Calculated properties

At the r²SCAN level, Rh3AgIn4 (R-3m) shows an average net Bader charge per Rh atom of -0.74 e, an average net Bader charge per Ag atom of -0.21 e and an average net Bader charge per In atom of 0.61 e. According to r2SCAN+rVV10, Cs3Ca2Br4Cl3 (Immm) has an average net Bader charge per Cs atom of 0.87 e, an average net Bader charge per Ca atom of 1.57 e, an average net Bader charge per Br atom of -0.81 e and an average net Bader charge per Cl atom of -0.83 e. According to r²SCAN, Eu2Pt2O7 (Fd-3m) has an average net Bader charge per Eu atom of 2.10 e, an average net Bader charge per Pt atom of 1.64 e and an average net Bader charge per O atom of -1.07 e. According to r²SCAN, LiEu4B3N6 (Im-3m, #229) has an average net Bader charge per Li atom of 0.91 e, an average net Bader charge per Eu atom of 1.51 e, an average net Bader charge per B atom of 2.06 e and an average net Bader charge per N atom of -2.19 e. According to r²SCAN, Ni5As4 (C2/m, #12) has an average net Bader charge per Ni atom of 0.11 e and an average net Bader charge per As atom of -0.14 e. At the r²SCAN level, La2NiNpS5 (Cmc2_1, #36) shows an average net Bader charge per La atom of 1.89 e, an average net Bader charge per Ni atom of 0.40 e, an average net Bader charge per Np atom of 1.83 e and an average net Bader charge per S atom of -1.20 e. According to r²SCAN, V4AuSnC2 (P-6m2) has an average net Bader charge per V atom of 1.29 e, an average net Bader charge per Au atom of -0.90 e, an average net Bader charge per Sn atom of -0.61 e and an average net Bader charge per C atom of -1.84 e. At the r²SCAN level, La2YSnC (P4/mmm, #123) shows an average net Bader charge per La atom of 1.35 e, an average net Bader charge per Y atom of 1.55 e, an average net Bader charge per Sn atom of -2.09 e and an average net Bader charge per C atom of -2.16 e. At the r2SCAN+rVV10 level, C6H12O12·2H2O (P-1, #2) shows an average net Bader charge per C atom of 1.10 e, an average net Bader charge per H atom of 0.64 e and an average net Bader charge per O atom of -1.20 e. At the r²SCAN level, CoPt8Cu2 (C2/m, #12) shows an average net Bader charge per Co atom of 0.77 e, an average net Bader charge per Pt atom of -0.20 e and an average net Bader charge per Cu atom of 0.42 e. According to r²SCAN, Sr2CaAg (Cmcm, #63) has an average net Bader charge per Sr atom of 1.02 e, an average net Bader charge per Ca atom of 0.35 e and an average net Bader charge per Ag atom of -2.39 e. At the r²SCAN level, Pd4Ag3Sn (I4/mmm, #139) shows an average net Bader charge per Pd atom of -0.25 e, an average net Bader charge per Ag atom of 0.08 e and an average net Bader charge per Sn atom of 0.77 e.